Simulation summary

Q: What does r2SCAN meta-GGA give for BeSnP2 (I-42d)?
A: The D_calc is 3.96 g cm⁻³, the energy above the convex hull of competing phases is 5 meV per atom and the crystal binding energy relative to isolated atoms is 3.75 eV/atom.

Q: What does r2SCAN+rVV10 give for Hf(CN2)2 (Pbcn)?
A: The D_calc is 4.08 g cm⁻³, the energy above the convex hull of competing phases is 47 meV per atom and the crystal binding energy relative to isolated atoms is 6.54 eV/atom.

Q: What does r2SCAN meta-GGA give for monoclinic LaTaO4 (P21/c)?
A: The D_calc is 7.78 g cm⁻³, the energy above the convex hull of competing phases is -54 meV per atom and the crystal binding energy relative to isolated atoms is 7.40 eV/atom.

Task: estimate the r2SCAN meta-GGA result for CaRu2B2 (Fddd) (spin polarization neglected).
Answer: D_calc 6.06 g cm⁻³, crystal binding energy relative to isolated atoms 5.80 eV/atom and DOS(EF) 0.51 per eV per atom

Q: What does r2SCAN meta-GGA give for ordered PtSe0.25S0.75 (P-4m2)?
A: The D_calc is 10.24 g cm⁻³, the energy above the convex hull of competing phases is 14 meV per atom and the crystal binding energy relative to isolated atoms is 4.76 eV/atom.

Task: estimate the r2SCAN+rVV10 result for LiAgF2 (R-3m).
Answer: D_calc 5.47 g cm⁻³, energy above the convex hull of competing phases 35 meV per atom and crystal binding energy relative to isolated atoms 3.79 eV/atom

Q: What does r2SCAN+rVV10 give for 1T-ZrTe2 (P-3m1)?
A: The D_calc is 6.20 g cm⁻³, the crystal binding energy relative to isolated atoms is 4.72 eV/atom and the DOS(EF) is 0.199 per eV per atom.
In experiments on it, the density is 6.38 g/cm³ and the cohesive energy is 4.58 eV per atom (heats of formation).

Q: What does r2SCAN meta-GGA give for CaAlSi2 (P-3m1)?
A: The D_calc is 2.43 g cm⁻³, the energy above the convex hull of competing phases is 25 meV per atom, the crystal binding energy relative to isolated atoms is 4.11 eV/atom and the DOS(EF) is 0.16 per eV per atom.

Q: What does r2SCAN meta-GGA give for Ga2SiSe (I-42d)?
A: The D_calc is 4.42 g cm⁻³, the energy above the convex hull of competing phases is 37 meV per atom and the crystal binding energy relative to isolated atoms is 3.53 eV/atom.

Task: estimate the r2SCAN meta-GGA result for SrCaPb (Pnma).
Answer: D_calc 5.20 g cm⁻³, energy above the convex hull of competing phases -34 meV per atom and crystal binding energy relative to isolated atoms 3.00 eV/atom

Task: estimate the r2SCAN+U result for ordered Ba0.875Sr0.125TiO3 (I4mm).
Answer: D_calc 5.87 g cm⁻³ and energy above the convex hull of competing phases 3 meV per atom

Q: What does r2SCAN+rVV10 give for zirconium nitride iodide (R-3m)?
A: The D_calc is 6.10 g cm⁻³, the energy above the convex hull of competing phases is 13 meV per atom and the crystal binding energy relative to isolated atoms is 5.73 eV/atom.
When ZrNI (FeOCl type, Pmmn) is measured, the density is 5.31 g/cm³ (X-ray density, X-ray powder diffraction).